Computed values

1. TaPd2Cu [P4/mmm], (110) surface, 6.0 Å film: r²SCAN+SOC work function 4.61 eV